{"formula": "CaIn", "sg": "I4/mmm", "xc": "DFT (r2SCAN)", "mean Bader charge (Ca) [e]": 1.30, "mean Bader charge (In) [e]": -1.30}
{"formula": "Sc5Mo2", "sg": "I4/mmm", "xc": "DFT (r2SCAN)", "states at the Fermi level [per eV per atom]": 0.63}
{"formula": "BaPdGeSi2", "sg": "I4mm", "xc": "DFT (r2SCAN)", "states at the Fermi level per eV per atom of its element (Ba 5d)": 0.21, "states at the Fermi level per eV per atom of its element (Pd 4d)": 0.20, "states at the Fermi level per eV per atom of its element (Ge 4s)": 0.027, "states at the Fermi level per eV per atom of its element (Ge 4p)": 0.29, "states at the Fermi level per eV per atom of its element (Si 3p)": 0.35}
{"formula": "IrAl3", "sg": "P6_3/mmc", "xc": "DFT (r2SCAN)", "shear modulus [GPa]": 63.2, "Young's modulus [GPa]": 168, "Poisson ratio": 0.33, "density [g/cm³]": 7.42, "hydrostatic bulk modulus [GPa]": 165, "universal anisotropy index": 1.7}
{"formula": "YCu6Ga6", "sg": "Immm", "xc": "DFT (r2SCAN)", "colour CIELAB (L*)": 82, "colour CIELAB (a*)": 0.00, "colour CIELAB (b*)": -2, "colour CIELAB (C*)": 2}
{"formula": "KSrUBr6", "sg": "P-31c", "xc": "r²SCAN+U", "electron effective mass [electron masses]": 17.00}
{"formula": "MgNi9Ge2", "sg": "P4/mmm", "xc": "DFT (r2SCAN)", "width of hyperbolic range [eV]": 0.00, "mean interband ε2 from 800 to 2500 nm": 60}
{"formula": "Pd5AlSn", "sg": "P4/mmm", "xc": "DFT (r2SCAN)", "unscreened plasma energy of free electrons [eV]": 5.18, "least unscreened plasma energy over polarisations [eV]": 4.94, "plasmonic quality −ε1/ε2 at 633 nm": 0.43, "sunlight absorbed by an opaque piece [%]": 36, "daylight through a 10 nm film [%]": 20, "width of hyperbolic range [eV]": 0.00}